Computed values

Calculations on an O atom (bonded to 1 Ga and 2 Zn; 3.82 Å from the defect) at an O vacancy holding two H (charge +2; as one H on metal and a hydroxyl; the missing O was bonded to 1 In, 1 Ga and 2 Zn; nearest metals Ga at 1.7 Å, Zn at 2.1 Å, Zn at 2.3 Å, In at 2.8 Å and Ga at 3.5 Å) in amorphous phase of In-Ga-Zn-O with 1:3:2 cation stoichiometry with LAK on r2SCAN geometries (remark: such values missed their lab check; a learned potential made the glass) yield a quadrupole coupling C_Q of ¹⁷O of 4.67 MHz. Calculations on an O atom (bonded to 2 In, 1 Ga and 1 Zn at 1.90 to 2.35 Å) in amorphous phase of In-Ga-Zn-O with 5:1:3 cation stoichiometry (pristine structure from quench run 4) with DFT-r2SCAN (remark: such values missed their lab check; a learned potential made the glass) yield a quadrupole coupling C_Q of ¹⁷O of 2.63 MHz and a field-gradient asymmetry η of 0.48. Calculations on the band of the wag of AsH2 bonded to Si (one mode per cell) at the reacting site after the step AsH3(g) → AsH2* + H* (at the two atoms of one dimer (bare Si and bare Si)) on Si(001)-2×1 surface without adsorbates (cell area 2.4 nm²) with r2SCAN+rVV10 (remark: not checked against measurements; this method's intensities are noisy on Si and Ge, and weak ones by twofold or more; the product may have lower forms) yield an infrared intensity (per cell, field normal to the surface) of 4.3 km/mol. Calculations on a Pca2_1 ZrO2 (101) slab in vacuum (8 cation layers) (polar axis c, in-plane lattice relaxed, with areas as cut, with 1 × (OH⁻ added on the positive face and H⁺ added on the negative face) per 37 Å² cell) with r2SCAN+rVV10 (remark: not checked against measurements) yield a spacing between cation layers 1 and 2 (counted from the polarization's positive face) of 1.668 Å, a spacing between cation layers 2 and 3 (counted from the polarization's positive face) of 1.849 Å, a spacing between cation layers 3 and 4 (counted from the polarization's positive face) of 1.835 Å, a spacing between cation layers 4 and 5 (counted from the polarization's positive face) of 1.860 Å, a spacing between cation layers 5 and 6 (counted from the polarization's positive face) of 1.810 Å and a spacing between cation layers 6 and 7 (counted from the polarization's positive face) of 1.946 Å. Calculations on a pair of neutral H and Mn atoms in vacuum (for the lowest-energy unrestricted determinant found) with scalar-relativistic r2SCAN (remark: spin-contaminated, so the true ground state's may differ) yield a net number of unpaired spins (1.3 Å apart) of 4. Calculations on SiH3(NMe2) adsorbed on bare α-quartz SiO2(0001), closed by siloxane bridges (undissociated, 0.70 molecules/nm²) with ωB97M-V//r2SCAN+rVV10 (remark: not checked against measurements) yield an adsorption energy (negative if bound) of -0.49 eV. Calculations on a free-standing rutile (P42/mnm) TiO2(100) slab with 6 cation layers (after in-plane lattice relaxation, areas referred to the as-cut slab, bare surfaces) with r2SCAN+rVV10 (remark: not checked against measurements) yield a polar displacement of the cations relative to the anions in the film's middle (in-plane magnitude) of 0.111 Å and a polar displacement of the cations relative to the anions in the film's middle (out-of-plane magnitude) of 0.000 Å. Calculations on O-deficient, Sr-doped monoclinic HfO2 (P21/c), 6.25% of cation sites holding Sr and 3.12% of O sites empty for charge neutrality (coherent with the (001) plane of the polar phase at +2% biaxial strain, in its own most stable orientation, one SQS supercell (Hf30Sr2O62)) with r2SCAN+rVV10 yield a mean Born effective charge of Sr of 2.63 e, a mean Born effective charge of Hf of 5.08 e and a mean Born effective charge of O of -2.54 e.